{"compound": "Cu", "space_group": "Fm-3m", "system": "Mn-Mn pair (Mn on Cu's site), 108-site supercell, 4.39 Å apart, on lattice sites 4.37 Å apart, sharing 2 host neighbours, parallel moments", "method": "r2SCAN", "excess relaxation volume of the pair over the two separated defects combined [Å^3]": -0.2, "maximum displacement d_max of the host atoms [Å]": 0.04, "QTAIM atomic charge q(Mn) [e]": 0.72, "nearest Mn–Cu separation [Å]": 2.55, "displacement of Mn from the ideal lattice site [Å]": 0.01}
{"compound": "Mo", "space_group": "No. 229", "system": "interstitial-substitutional C-F pair, with F replacing Mo and displaced from the ideal lattice site,, supercell: 108 sites, separation: 2.32 Å, shared host neighbors: none, Mo neighbors: 5 for C, 3 for F", "method": "r2SCAN", "excess relaxation volume of the pair over the two separated defects combined [Å^3]": -2.7, "maximum displacement d_max of the host atoms [Å]": 0.32, "QTAIM atomic charge q(C) [e]": -1.27, "nearest C–Mo separation [Å]": 2.05, "QTAIM atomic charge q(F) [e]": -0.77, "nearest F–Mo separation [Å]": 2.07}